{"formula": "AlZrN2", "sg": "R-3m", "xc": "GGA-PBEsol", "average DOS within approximately ±0.2 eV of the Fermi level [states/eV per atom]": 0.245, "avg. Fermi velocity v_F [10⁵ m/s]": 6.832}
{"formula": "CoNiAl2", "sg": "P2_1", "case": "pressure: 3 GPa", "xc": "r2SCAN+rVV10", "average DOS within approximately ±0.2 eV of the Fermi level [states/eV per atom]": 0.724}
{"formula": "Ni6BSi2", "sg": "P-62m", "case": "+1% biaxial strain in the (0001) plane", "xc": "PBE+D2", "average DOS within approximately ±0.2 eV of the Fermi level [states/eV per atom]": 0.469}
{"formula": "NbRh", "sg": "Pmma", "case": "[010], [100] shear strain component = +1.5%", "xc": "GGA-PBEsol", "average DOS within approximately ±0.2 eV of the Fermi level [states/eV per atom]": 1.022, "avg. Fermi velocity v_F [10⁵ m/s]": 4.011, "strain energy E_s [meV per atom]": 0.689, "τ_shear [GPa]": 1.003}
{"formula": "PtSn", "sg": "P6_3/mmc", "case": "at the lattice parameters of AuSn", "xc": "GGA-PBEsol", "average DOS within approximately ±0.2 eV of the Fermi level [states/eV per atom]": 0.435, "avg. Fermi velocity v_F [10⁵ m/s]": 8.673, "direction-averaged Drude plasma frequency [eV]": 6.638, "Drude ħω_p (ab-plane component) [eV]": 7.301, "c-axis unscreened plasma energy [eV]": 5.060, "⟨ρλ⟩ (orientational average) [10⁻¹⁶ Ω m²]": 10.73}
{"formula": "Cd2AgIn", "sg": "F-43m", "xc": "LDA", "average DOS within approximately ±0.2 eV of the Fermi level [states/eV per atom]": 0.370, "avg. Fermi velocity v_F [10⁵ m/s]": 12.76}
{"formula": "Ag6GaSb", "sg": "Pmm2", "case": "uniaxial ε_[100] = -2.25%, ε_⊥ = 0", "xc": "optB88-vdW", "average DOS within approximately ±0.2 eV of the Fermi level [states/eV per atom]": 0.289}
{"formula": "NiPtGeSi", "sg": "Pmn2_1", "xc": "revPBE", "average DOS within approximately ±0.2 eV of the Fermi level [states/eV per atom]": 0.336}
{"formula": "ordered Sn1.5Si1.5C", "sg": "P3m1", "xc": "LDA", "average DOS within approximately ±0.2 eV of the Fermi level [states/eV per atom]": 0.325}
{"formula": "Pb2FeNbO6", "sg": "P4/mmm", "case": "[001], [100] shear strain component = +1.5%", "xc": "GGA-PBEsol", "average DOS within approximately ±0.2 eV of the Fermi level [states/eV per atom]": 0.321, "spin polarization near E_F [%]": -48.96, "largest on-site spin moment [Bohr magnetons]": 2.924, "strain energy E_s [meV per atom]": 0.688, "τ_shear [GPa]": 1.190, "observed": "unstrained PbFe0.5Nb0.5O3 (alloy, rhombohedral perovskite, R3): ordered moment 0.8 μB (polycrystal, for Fe, 77 K, neutron diffraction)"}
{"formula": "NiIn2O4", "sg": "I4/mmm", "xc": "r²SCAN", "average DOS within approximately ±0.2 eV of the Fermi level [states/eV per atom]": 0.099, "spin polarization near E_F [%]": 27.29, "largest on-site spin moment [Bohr magnetons]": 1.450}
{"formula": "PdSe", "sg": "Fm-3m", "xc": "r²SCAN", "average DOS within approximately ±0.2 eV of the Fermi level [states/eV per atom]": 0.540, "avg. Fermi velocity v_F [10⁵ m/s]": 9.778}
{"formula": "AuCuSn2", "sg": "Pnnm", "case": "uniaxial strain ∥ [010]: -2%", "xc": "r²SCAN", "average DOS within approximately ±0.2 eV of the Fermi level [states/eV per atom]": 0.300}
{"formula": "tantalum phosphide", "sg": "P-6m2", "case": "at the lattice parameters of MoP", "xc": "rSCAN", "average DOS within approximately ±0.2 eV of the Fermi level [states/eV per atom]": 0.147}
{"formula": "CaMnFeP2", "sg": "I-4m2", "case": "(001) biaxial strain, ε = +1%", "xc": "WC", "average DOS within approximately ±0.2 eV of the Fermi level [states/eV per atom]": 0.850, "strain energy E_s [meV per atom]": 2.625, "avg. in-plane stress (+ = tension) [GPa]": 2.935}
{"formula": "tungsten phosphide", "sg": "P-6m2", "case": "(0001) biaxial strain, ε = -3%", "xc": "GGA-PBEsol", "average DOS within approximately ±0.2 eV of the Fermi level [states/eV per atom]": 0.341, "avg. Fermi velocity v_F [10⁵ m/s]": 7.566, "strain energy E_s [meV per atom]": 35.01, "avg. in-plane stress (+ = tension) [GPa]": -13.35}
{"formula": "TaNiAl2", "sg": "I-4m2", "xc": "PW91", "average DOS within approximately ±0.2 eV of the Fermi level [states/eV per atom]": 0.753, "avg. Fermi velocity v_F [10⁵ m/s]": 3.186}
{"formula": "ReSeTe", "sg": "P-6m2", "case": "at the lattice parameters of WSeTe", "xc": "LDA", "average DOS within approximately ±0.2 eV of the Fermi level [states/eV per atom]": 0.969, "largest on-site spin moment [Bohr magnetons]": 0.000}
{"formula": "YAu2Tl", "sg": "Fm-3m", "case": "at 1.5 GPa", "xc": "r²SCAN", "average DOS within approximately ±0.2 eV of the Fermi level [states/eV per atom]": 0.414, "avg. Fermi velocity v_F [10⁵ m/s]": 9.025}
{"formula": "SrMnCoAs2", "sg": "I-4m2", "case": "(001) biaxial strain, ε = -0.8%", "xc": "LDA", "average DOS within approximately ±0.2 eV of the Fermi level [states/eV per atom]": 0.836, "spin polarization near E_F [%]": -40.36, "largest on-site spin moment [Bohr magnetons]": 1.442}
{"formula": "CoNiB2", "sg": "Amm2", "case": "(001) biaxial strain, ε = -1.5%", "xc": "BLYP", "average DOS within approximately ±0.2 eV of the Fermi level [states/eV per atom]": 0.492, "avg. Fermi velocity v_F [10⁵ m/s]": 3.538}
{"formula": "TiPtS2Se2", "sg": "P-3m1", "xc": "GFN1-xTB (tight binding)", "remark": "doubtful: it relaxed to a cell whose proportions differ from the given one's by over 8%", "average DOS within approximately ±0.2 eV of the Fermi level [states/eV per atom]": 0.859}
{"formula": "V4CN3", "sg": "P3m1", "case": "uniaxial strain ∥ [11-20]: -2.25%", "xc": "LDA", "average DOS within approximately ±0.2 eV of the Fermi level [states/eV per atom]": 0.707}
{"formula": "ordered Al0.5Ga0.5P", "sg": "P4/mmm", "xc": "GGA-PBEsol", "average DOS within approximately ±0.2 eV of the Fermi level [states/eV per atom]": 0.486, "avg. Fermi velocity v_F [10⁵ m/s]": 6.012}